Simulation summary

## Al3SbAs2 (No. 44)
revPBE results
remark: without LO-TO splitting
ω_max(Γ): 341 cm-1

## Mg4Se3S (Pm-3m)
optB88-vdW results
incompressibility: 63 GPa

## NaH (Fm-3m)
optB88-vdW results
computed band gap E_g: 4.0 eV

## TaV5N6 (P-6m2)
PET-OMat-S (machine-learned potential) results
remark: without LO-TO splitting
ω_max(Γ): 660 cm-1

## PbSrNb2O6 (No. 123), (001) biaxial strain, ε = -2.4%
PET-OMAD-S (machine-learned potential) results
cell volume per atom: 13 Å3/atom

## Sn3GeS8, sheet, +1% uniaxial strain along a shortest lattice vector
PBE results
remark: doubtful
harmonic average of the effective mass of holes over crystal directions: 0.445 m_0

## HfWO5 (No. 31), (010) biaxial strain, ε = +1%
RPBE results
electron effective mass: 0.72 m_0

## B2 CuPd (Pm-3m), +1% biaxial strain in the (001) plane
SevenNet-0 (machine-learned potential) results
remark: without LO-TO splitting
ω_max(Γ): 193 cm-1

## MoGeSi (No. 99)
LDA results
cell volume per atom: 14 Å3/atom

## MgTe (No. 186), +3% uniaxial strain parallel to [11-20]
PBEsol results
computed band gap E_g: 2.3 eV
expt.: unstrained MgTe (zincblende, F-43m): band gap 3.4 eV (direct, low temperature)

## ordered Mg0.25Zn0.75O (No. 25), +1.6% uniaxial strain parallel to [100]
PBE+U results
harmonic average of the effective mass of holes over crystal directions: 0.749 m_0
elastic strain energy: 1.116 meV per atom
axial stress under uniaxial loading (tensile positive): 2.065 GPa

## VW2CN2 (No. 8), (010) biaxial strain, ε = -1.5%
PBEsol results
computed band gap E_g: 0.0 eV